PBEsol at r2SCAN's lattice predicts that a defect pair of P incorporated on the N sublattice and a vacancy on the Ga sublattice in alpha-gallium nitride (charge state -3, Cs symmetry) has an average distance between the defect P atom and 3 neighboring Ga atoms of 2.251 Å.